## Bi5SbSe3Te6 (space group Cm), sheet, 2 layers
rev-vdW-DF2 results
remark: doubtful
electron affinity: 5.0 eV

## trigonal TlCaSbCl6(11-20) surface (space group P312, trigonal), thickness t = 7.0 Å
DFT (r2SCAN) results
electron affinity: 3.5 eV

## InLiSi2O6 pyroxene(001) surface, thickness t = 5.1 Å
DFT (PBEsol) results
electron affinity: 4.7 eV

## Cs2LiIrBr6 (space group P-3m1), (11-20) surface, 14.9 Å film
hybrid DFT (HSE06) results
electron affinity: 3.1 eV